DFT results

* trigonal Al6Cu2Ru (11-20) surface [#164], t_film = 8.1 Å: GGA-PBEsol work function φ 4.53 eV
* orthorhombic Ir6Hf5Mg (001) surface [#71], t_film = 6.5 Å: HSE (remark: doubtful) work function φ 4.46 eV
* tetragonal Zn3WZr4 (110) surface [#123], t_film = 11.8 Å: GGA-PBEsol work function φ 4.25 eV
* AlCr4, (110)-oriented film, roughly 9 Å in thickness, corresponding to a {310} face of the cubic parent: HISS work function φ 3.80 eV
* CuAg2Co2, (001)-oriented film, roughly 11 angstroms thick, using the ordered phase's crystallographic axes, outermost silver atoms replaced by nickel: r²SCAN work function φ 4.62 eV
* tetragonal AgRuTi4 (110) surface [#123], t_film = 4.2 Å: HSE work function φ 4.10 eV
* tetragonal CuPtCo (110) surface [#107], t_film = 11.3 Å: N12 work function φ 4.66 eV
* CaAg2In [Fm-3m], (110) surface, 9.8 Å film: r²SCAN (remark: doubtful) work function φ 3.19 eV
* hexagonal SnIrCa (10-10) surface [#189], t_film = 6.2 Å: r²SCAN work function φ 3.09 eV
* cubic AlIrRuTi (110) surface [#216], t_film = 10.7 Å: DFT-LDA work function φ 4.80 eV
* tetragonal Mo3VTa2 (101) surface [#123], t_film = 11.9 Å: HSE work function φ 3.71 eV
* AlZn2Cu, (100)-oriented film, roughly 9 angstroms thick, using the ordered phase's crystallographic axes, outermost aluminum atoms replaced by indium: GGA-PBEsol work function φ 4.27 eV
* hexagonal FeV3Nb2 (10-10) surface [#194], t_film = 12.9 Å: OFR2 work function φ 4.21 eV
* orthorhombic Mo8W3Ta (001) surface [#71], t_film = 4.7 Å: r²SCAN work function φ 3.89 eV
* TiIrP [P-62m], (10-10) surface, 5.4 Å film: GGA-PBEsol work function φ 4.25 eV
* WTi2Si2, (101)-oriented film, roughly 11 angstroms thick, using the ordered phase's crystallographic axes, outermost titanium atoms replaced by zirconium: r²SCAN work function φ 3.59 eV